Simulation summary

As4Se3 (R-3m, No. 166), under uniaxial strain of -0.75% in the [1-100] direction by BEEF-vdW -> strain energy 0.312 meV per atom, uniaxial tensile stress (negative in compression) -0.551 GPa